compound  symmetry  method  largest single-site spin moment (m_max) [μB]
F12K2MnNi3  R-3m  r²SCAN  2.960
ZrNi4As2  P42/mnm  GGA-PBE  0.000